DFT results

RaSrBiSbO6 (space group F-43m) / DFT-HSE06 / density 7.853 g/cm³ / mean distance to the nearest neighbour 2.227 Å / lattice constant a 8.555 Å / mean distance from the Ra site to its 12 nearest neighbours 3.029 Å
MgLa2Li3Al4 (space group P-4m2) / DFT-r2SCAN / density 3.180 g/cm³ / mean distance to the nearest neighbour 2.817 Å / lattice constant a 4.339 Å / lattice constant c 11.95 Å / mean distance from the Li site to its first shell of neighbours 2.694 Å
Hg6S2SeTe3 (space group Pmmm) / DFT-r2SCAN / density 9.484 g/cm³ / mean distance to the nearest neighbour 2.900 Å / lattice constant a 4.131 Å / lattice constant b 5.880 Å / lattice constant c 12.47 Å / mean distance from the Hg site to its 6 nearest neighbours 2.934 Å
CoTeBr (space group #11) / r2SCAN+rVV10 / density 6.374 g/cm³ / mean distance to the nearest neighbour 2.499 Å / lattice constant a 5.985 Å / lattice constant b 3.601 Å / lattice constant c 6.441 Å / β of the conventional cell 90.71 °
Hf₂TaNbS₈ (space group #156) / r2SCAN+rVV10 / density 5.877 g/cm³ / mean distance to the nearest neighbour 2.506 Å / lattice constant a 3.505 Å / lattice constant c 23.57 Å / mean distance from the Nb site to its 6 nearest neighbours 2.502 Å
Ce2ZrO6 (space group P-3m1) / DFT-PBEsol / density 6.984 g/cm³ / lattice constant a 3.758 Å / lattice constant c 9.085 Å / mean distance from the Zr site to its 8 nearest neighbours 2.228 Å
Ga₂AlN₂Sb (space group #156) / DFT-r2SCAN / density 5.321 g/cm³ / mean distance to the nearest neighbour 2.069 Å / lattice constant a 3.132 Å / lattice constant c 11.62 Å / mean distance from the Sb site to its 4 nearest neighbours 3.039 Å
MnFe₂Al₃ (space group #65) / DFT-PBEsol / density 5.724 g/cm³ / mean distance to the nearest neighbour 2.468 Å / lattice constant a 4.029 Å / lattice constant b 12.18 Å / lattice constant c 2.928 Å / mean distance from the Al site to its 12 nearest neighbours 2.619 Å